Formula	Case	Functional	Remark	a_iso (177Hf, atom with the most spin, q = +1) [MHz]
oxygen vacancy (V_O) in the vicinity of the HfO₂/GaAs(110) interface	d = 5.4 Å from interface 1 (upper GaAs(110)/a-HfO₂ interface) into amorphous HfO₂, coordinated by 3 Hf	hybrid DFT (HSE06)	one site in one model; this method missed its lab check	98.5